Computed values

## cubic C (carbon) (space group Fd-3m, no. 227), pair made of a substitutional B impurity and a substitutional S impurity, charge +1, atom: B with 3 C at 1.56 Å and 1 S at 1.72 Å, part of the defect
r2SCAN ΔSCF results
remark: such values missed their lab check, which had only other elements; one k-point can split like atoms by about 0.3 eV
B 1s core-level shift with respect to B_C in the -1 charge state: 3.09 eV
initial-state term of ΔE_B(B 1s) (reference: B on the C site, defect charge -1): 3.14 eV
core-hole screening contribution to the B 1s binding-energy shift with respect to substitutional B_C with charge -1: -0.05 eV

## zinc-blende Si0.5Ge0.5, pair made of a B atom occupying a Si lattice site and a Sb atom occupying a Si lattice site, an ordered alloy, charge 0, atom: B with 4 Ge at 2.12 to 2.14 Å, part of the defect
r2SCAN ΔSCF results
remark: such values missed their lab check, which had only other elements; one k-point can split like atoms by about 0.3 eV
B 1s core-level shift with respect to B_Ge in the -1 charge state: 0.69 eV
initial-state term of ΔE_B(B 1s) (reference: B on the Ge site, defect charge -1): 0.90 eV
core-hole screening contribution to the B 1s binding-energy shift with respect to substitutional B_Ge with charge -1: -0.21 eV

## wurtzite beryllium monoxide (space group P6_3mc, no. 186), pair made of a B atom occupying a Be lattice site and a F atom occupying an O lattice site, charge -2, atom: B with 1 O at 1.46 Å and 4 Be at 1.90 to 2.02 Å, part of the defect
r2SCAN ΔSCF results
remark: such values missed their lab check, which had only other elements
B 1s core-level shift with respect to B_Be in the +1 charge state: -7.56 eV
initial-state term of ΔE_B(B 1s) (reference: B on the Be site, defect charge +1): -6.51 eV
core-hole screening contribution to the B 1s binding-energy shift with respect to substitutional B_Be with charge +1: -1.05 eV

## clean m-HfO2(001), B atom (in BH2; bonded to 2 H, and to O of the surface) of reacted B2H6 (split into BH2 (on Hf and O) and BH4 (on Hf)), coverage 0.95 per nm²
PBEsol ΔSCF on r2SCAN+rVV10 geometries results
remark: not checked against measurements; the surface is metastable, as it has a lower form; other products may be lower
B 1s BE shift (reference: B attached to B and 4 H in B2H6 vapor): -0.19 eV